DFT results

Compound & Space group & Case & Functional & Mean distance to the nearest neighbour [Å] & Distance between the film's outermost nuclei [Å] & Shortest distance between two atoms [Å] \\
\hline
Pt3Hg & Pm-3m, #221 & (111) facet, film 9.2 angstroms in thickness & DFT-r2SCAN & 2.791 & 7.723 & 2.769 \\